DFT results

HSE06@PBE predicts that a (100) slab of rutile HfO$_{2}$ (9.7 Å thin film) has an electron affinity of 3.01 eV. In the lab, HfO2 (phase not stated) shows an electron affinity of 2.7 eV. PBEsol+U gives Mn$_{3}$Cd$_{2}$O$_{8}$ (No. 186) a calculated widest gap near the Fermi level of 0.604 eV and a calculated gap between filled and empty levels of 0.604 eV.